Calculated properties

[r2SCAN+rVV10] La-doped wurtzite AlN with La on 25% of cation sites, filling adjacent (0001) planes one after another, fully relaxed Al36La12N48 supercell: effective coordination number of lanthanum = 3.6, mean bond length around La = 2.250 Å, effective coordination number of aluminum = 4.0, mean bond length around Al = 1.936 Å, effective coordination number of nitrogen = 3.6, mean bond length around N = 1.974 Å
[PBEsol on r2SCAN+rVV10 geometries] a free-standing (010) film of 6 cation layers cut from polar orthorhombic (Pca21) ZrO2, polar axis c, with 4 H2O taken up on each face per 27 Å² cell (remark: not checked against measurements): total energy referenced to the bulk monoclinic (P21/c) crystal and isolated H2O molecules at T = 0 K = -226.2 meV per cation, parent-crystal ΔE vs. bulk monoclinic (P21/c) = 52.3 meV per cation
[HSE06 at r2SCAN's lattice] monoclinic HfO2 (space group P21/c), Si on Hf's site next to Sn on Hf's site, charge -2, C1 symmetry, local vibrational mode: the highest of 3, mainly a stretch of O-Si (remark: its lab check passed, but had no case like this; the structure may be metastable in r2SCAN): harmonic frequency = 950 cm⁻¹
[rev-vdW-DF2] the reaction SiHOC(CF3)(CHC(CF3)(O))* → SiOC(CF3)(CHC(CF3)(O))* + H* on Ir(211) (remark: this method missed its lab check; the saddle has no imaginary mode on a rigid slab; the saddle is mainly another motion than the bond's breaking): transition-state energy relative to the adsorbed reactant = 0.00 eV
[DFT-r2SCAN] Ni5Al3 intermetallic (space group Cmmm), Ni self-interstitial, a < b setting (remark: not checked against measurements): effective defect formation energy in the stoichiometric compound at 300 °C = 3.80 eV
[DD-r2SCAN] aluminum nitride (AlN), H–C defect pair (H(i)–C(N)), minimum-energy configuration at every charge state (remark: the pair may not be bound; not checked against measurements): ΔV_rel (q = -2, E_F = E_V) = 8.8 Å³, trace of the relaxation volume tensor for q = -2, E_F at the CBM = -5.3 Å³, biaxial strain coefficient of the formation energy ((001) plane, tensile strain positive) in charge state -2, Fermi energy at the valence-band maximum = -347 meV/%, lowest slope of formation energy vs. tensile strain among defect orientations, uniaxial stress along [100], charge -2, Fermi level at the valence band maximum = -125 meV/%, max ∂E_form/∂ε for [100] uniaxial stress, tension positive, maximum taken over orientations, charge state q = -2, ε_F = VBM = -121 meV/%
[DFT-r2SCAN] MgO (space group Fm-3m), P on O's site, net spin 2 μB at charge +1 and 1 μB at charge 0 (remark: such values missed their lab check): relaxation energy in charge state +1, from the equilibrium geometry of charge state 0 = 0.95 eV, Huang–Rhys factor in charge state +1, starting from the geometry of charge state 0 = 16, accepting-mode phonon energy ħΩ for charge state +1, along the +1/0 configuration coordinate = 48 meV, relaxation energy in charge state 0, from the equilibrium geometry of charge state +1 = 1.02 eV, Huang–Rhys factor in charge state 0, starting from the geometry of charge state +1 = 17, accepting-mode phonon energy ħΩ for charge state 0, along the +1/0 configuration coordinate = 50 meV
[ωB97M-V/C-PCM//B3LYP-D4] In(OH)2(H2O)-NH2 + Br2 reaction in water (In–N bond oxidation, cluster model of InN), reactants plus 3 explicit H2O, etchant conc. 1 M, multistep oxidative route (remark: this method missed its lab check; includes the metal's uptake of water; the metal may hold too few waters): Gibbs energy of the first intermediate relative to the separated reactants (with the bond whole and no new group other than water on the metal, 25 °C) = -14.4 kJ/mol, Gibbs energy of the second intermediate relative to the separated reactants (with the bond whole and no new group other than water on the metal after the oxidant has split, 25 °C) = -48.3 kJ/mol, relative Gibbs energy of the third transition state (In-Br bond formation, 25 °C, separated reactants = 0) = -22.0 kJ mol⁻¹, Gibbs energy of the third intermediate relative to the separated reactants (with the bond whole and a new group other than water on the metal after the oxidant has split, 25 °C) = -55.7 kJ/mol, Gibbs free energy of the fourth transition state (In-N bond cleavage) relative to the separated reactants at 25 °C = -21.2 kJ mol⁻¹, free energy of the product complex with respect to the isolated reactants at 25 °C = -86.3 kJ mol⁻¹
[transition-state theory on rev-vdW-DF2//r2SCAN+rVV10 (no better than guessing on published processes)] bare W(110) versus amorphous Si3N4 with 4.3 NH2 and 4.3 NH per nm², initial uptake of Hf(NO3)4 after the inhibitor acetylacetone (enol) (100 Pa; a layer with a one-molecule gap in each cell wherever it stays), precursor at 10 Pa (remark: this method missed its lab check on sticking probabilities; first steps on ideal surfaces, not a film's selectivity; one patch of a glass that a learned potential made; the limits are for a further step that takes 1 s or no time; the slab has a lower form; this approach missed its lab check on selectivity; uptake on Si3N4 may be too high; uptake on W(110) may be too high): lower limit of log10 of the uptake-rate ratio W(110)/Si3N4 at 150 °C = 0.0, upper end of the range of log10(rate on W(110) / rate on Si3N4) for uptake at 150 °C = 1.6
[DFT-r2SCAN] amorphous oxide of Ga and Zn in the atomic ratio 1:2, Ga atom (bonded to 4 O; 2.88 Å from the defect) at interstitial H (charge -1; as H on metal; nearest metals Zn at 1.6 Å, Zn at 1.8 Å, Ga at 2.8 Å, Ga at 2.9 Å and Ga at 3.1 Å) (remark: not checked against measurements; a learned potential made the glass; usually not the lowest form at this charge; without the cell's charged background, about 0.2 eV higher per unit of positive charge; with the core hole its sign may differ): Ga 1s XPS binding energy shift (initial-state approximation) referenced to the mean of all Ga sites in the defect-free film = -0.30 eV, initial-state ΔBE(Ga 1s) vs. the same atom without the defect = -0.06 eV
[r2SCAN on r2SCAN+rVV10 geometries] α-cristobalite SiO2(101) with 4.9 single silanols per nm², F atom (bonded to B; F-B 1.34 Å) of intact adsorbed BF3, coverage 0.61 per nm²: initial-state Bader charge of F (no core hole) = -0.83 e, net Bader charge of the core-ionized fluorine atom, core-hole charge included = 0.01 e, adsorbate Bader electron gain in the core-hole state (overstates charge transfer) = 0.09
[DFT-r2SCAN] polar Pca2₁ phase of Hf0.25Zr0.75O2 with 3.12 cat.% Sr and compensating vacancies on 1.56% of O sites, cell and ions relaxed to zero stress, single Zr24Hf7SrO63 SQS cell, single-domain state, 1 along the long axis, 3 along P measured from the fluorite phase (remark: not checked against measurements): 33 component of the piezoelectric strain tensor d = -1.7 pm/V, 31 component of the piezoelectric strain tensor d = -3.3 pm/V, 32 component of the piezoelectric strain tensor d = -3.3 pm/V, 15 component of the piezoelectric strain tensor d = -3.9 pm/V, 24 component of the piezoelectric strain tensor d = 7.4 pm/V, piezoelectric strain coefficient d33,f of a laterally clamped film, along c = -3.74 pm/V
[r2SCAN+rVV10] adsorbate-free Mo (110) facet, surface Mo atom (bonded to 10 Mo, and to Br of the adsorbate; level with the adsorbate-free surface's top heavy atom; one of 3 alike) beside reacted HBr (split into Br (on Mo) and H (on Mo)), adsorbate coverage of 0.89 per nm² (remark: other products may be lower): d_min(Mo–Mo) = 2.67 Å, d_max(Mo–Mo) = 3.16 Å, bond length between surface Mo and adsorbate Br = 2.70 Å
[DFT-r2SCAN] an extra Bi atom in amorphous Al2O3, mean over cells' lowest sites (remark: not checked against measurements; a learned potential made the glass): ε(3+/+) − E_v = 1.86 eV, ε(+/0) − E_v = 2.94 eV, ε(0/-) − E_v = 3.09 eV
[LAK on r2SCAN geometries] ZnO:Si (P63mc, [Si] = 1.2×10²¹ cm⁻³, 2.78% of Zn sites), periodically repeated neutral dopants, lattice constants fixed at the undoped r2SCAN values, no SOC (remark: the same calculation in HSE06 missed its lab check): band-filling shift of the absorption edge for as many electrons in the rigid bands of the dopant-free host = 1.856 eV, optical mass for the same number of electrons added to the frozen bands of the undoped host = 0.561 m_0, unscreened plasma energy of the undoped host in the rigid-band approximation at the same electron concentration = 2.40 eV
[DFT-r2SCAN] wurtzite GaN (space group P63mc), H on N's site, neutral, H relaxed off the site, like an interstitial beside a vacancy: d(H–Ga) for the 4th closest Ga atom among the neighbours of H and of its initial site = 2.74 Å, H–Ga stretching force constant for the 4th nearest Ga among the neighbors of H and of its initial site = 0.5 eV/Å²
[LAK on r2SCAN geometries] amorphous In-Ga oxide (In:Ga = 1:1), In atom (bonded to 7 O; to 6 O without the defect; 3.94 Å from the defect) at an O vacancy (charge 0; the missing O was bonded to 3 In and 1 Ga; nearest metals Ga at 1.7 Å, In at 2.0 Å, In at 2.5 Å, In at 2.7 Å and In at 3.2 Å) (remark: such values missed their lab check, which had only other elements; a learned potential made the glass; it may ionize in a larger cell): indium-115 quadrupolar coupling C_Q = -206 MHz
[ωB97M-V//PBE0-D3(BJ)] gas-phase reaction AlH2(acac) → AlH(CH3C(O)CHC(CH2)O) + H2, acac: acetylacetonate (remark: this method missed its lab check): molar enthalpy of reaction at 298 K = 116.4 kJ mol⁻¹
[DFT-PBEsol] Al-for-Si substitution at the (211) twin boundary in C11b MoSi2, solute concentration at the boundary of 1 atom/0.85 nm² (remark: not checked against measurements): solute segregation energy to the energetically preferred site from a substitutional site in bulk MoSi2 (negative if bound) = -0.62 eV
[r2SCAN+rVV10] one Bi atom on free-standing monolayer 1H-WS2 with two S vacancies, one in each face and as close as they can be, where it lands (remark: this method missed its lab check): d_⊥ from the sheet mid-plane = 2.34 Å
[PBE0-D3(BJ) on r2SCAN+rVV10 geometries] amorphous-phase Al3O3N, reaction Al-O + H2O → Al-OH + H-O of one molecule with one Al-O bond, for a single 1.85 Å bond selected for its low transition-state energy, attacked Al coordinated by 4 O and 1 N, leaving O by 3 Al at 132° and 139° to that bond (remark: barely checked against measurements; a learned potential made the glass; other bonds change too; probably about 0.2 eV too low, to judge by coupled cluster on molecules; the search is unsure in glasses with a metal; a higher saddle may lie on the way): barrier height ΔE‡ relative to the infinitely separated molecule and glass = 0.04 eV
[harmonic transition-state theory on optB88-vdW//rev-vdW-DF2] HCOOH* dissociation into HCO* and OH* on Ru(0001) (remark: the same calculation in rev-vdW-DF2 missed its lab check on barriers): log10 k_f(200 °C) in s⁻¹ = 9.8, log10 k_f(300 °C) in s⁻¹ = 10.2, log10 k_f(400 °C) in s⁻¹ = 10.5, log10 of the site-normalized backward rate constant in s⁻¹ at unit coverages, 300 °C = 6.1, log10 of the reactive uptake coefficient per gas-surface collision at T = 300 °C = 0.0
[RPBE//rev-vdW-DF2] the reaction CH3C(O)CHC(CH2)O* → CH2C(O)CHC(CH2)O* + H* on Rh(211) (remark: not checked against measurements): reaction energy at infinite separation of the adsorbed species = 0.18 eV
[DFT-PBEsol] the Si-terminated fluorite CoSi2(111) / 8.2 S atoms per nm² / Si-terminated fluorite CoSi2(111) junction, listed from the bottom up, close-packed rows parallel, the two leads aligned (remark: the same calculation in r2SCAN missed its lab check; an idealized interface): work of separation for the easiest cleavage plane = 1.10 J m-2
[HSE06 (relaxed in HSE06)] F on O's site in amorphous In-Ga-Zn oxide (In:Ga:Zn = 10:1:1), at an O site originally bonded to Ga at 1.86 Å, In at 2.18 Å, In at 2.24 Å, In at 2.28 Å, Fermi level at the conduction band minimum, against ½F2 and ½O2 (remark: a learned potential made the glass; not checked against measurements; one site in one model; the glass itself moved as HSE06 relaxed it): E_f (q = -1) = 0.51 eV
[HSE06 ΔSCF on r2SCAN+rVV10 geometries] Si3N4(0001) (β phase, NH2: 6.0 nm⁻², NH: 6.0 nm⁻²), C atom (in C5HF6O2, which has no bond to the surface; bonded to O and 2 C; one of 2 alike) of reacted hexafluoroacetylacetone (enol) (split into C5HF6O2 (with no bond to the surface) and H (on N)), adsorbate coverage of 0.67 per nm² (remark: not checked against measurements; other products may be lower; less sure, as electrons probably drifted into a level that the hole pulls down): C 1s core-electron binding energy (CEBE) shift relative to C attached to O and 2 C in hexafluoroacetylacetone vapor, with heavy neighbors 1.23, 1.43 and 1.54 Å away = -3.52 eV
[optB88-vdW//rev-vdW-DF2] Mo(N(CH3)2)3(NH3) adsorbed on Mo/N-terminated β-Mo2N(001) (remark: the same calculation in rev-vdW-DF2 missed its lab check): ΔE_form (ref. Mo(s), CH4(g), NH3(g), H2(g)) = 2.33 eV
[DD-r2SCAN] Si, substitutional Pt impurity, minimum-energy configuration at every charge state (remark: the spin is unsure): min eig(P_ij), elastic dipole tensor, q = -1, E_F − E_VBM = 0 (positive for expansion) = -8.1 eV, intermediate principal value of the elastic dipole tensor (positive = expansive) for charge state -1, Fermi level at the VBM = -2.0 eV, elastic dipole tensor, max. principal value (q = -1, E_F at VBM, > 0 for expansion) = 6.8 eV
[DFT-r2SCAN] Si3Ge in the P-4m2 structure with 12.5% Sn occupancy of the Ge sublattice (1.5×10²¹ cm⁻³), non-SOC calculation, ordered alloy host at its undoped r2SCAN lattice constants, periodic neutral impurity array (remark: not checked against measurements): energy of the conduction valley at 0.33 of the way from Γ to Z relative to the band edge (undoped host) = 0.189 eV, change on doping in the energy of the conduction valley at 0.33 of the way from Γ to Z relative to the band edge = 0.021 eV
[LAK on r2SCAN geometries] amorphous oxide with a metal composition of In:Ga:Zn = 5:1:6, O atom (bonded to 3 In and 1 Zn; 2.66 Å from the defect) at an O vacancy holding one H (charge -1; as H on metal; the missing O was bonded to 1 In, 1 Ga and 1 Zn; nearest metals In at 1.7 Å, In at 2.0 Å, In at 2.3 Å, Zn at 2.3 Å and Zn at 3.7 Å) (remark: such values missed their lab check; a learned potential made the glass; the structure isn't a minimum in HSE06; metals trap two of the electrons, and in HSE06 such forms are almost never as stable as charge +1): ¹⁷O quadrupole coupling constant (C_Q) = 2.30 MHz
[r2SCAN with HSE06 band edges] ZnInGaO4 (space group R3m), Ta on Ga's site, with the pure elements as reservoirs (remark: not checked against measurements): defect formation energy E^f for a mid-gap Fermi level = -3.86 eV, equilibrium charge state for a mid-gap Fermi level = 2 e
[DFT-r2SCAN] hafnium silicide (HfSi2) (space group Cmcm), off-center N_Si, Si 4c site with nearest-neighbor Si at 2.58 Å: relaxation volume in a 216-site supercell = 0.5 Å³, shortest defect–Si distance = 1.84 Å, distance of the N defect atom from the centre of its site = 0.84 Å, Bader charge of the N defect atom = -2.00 e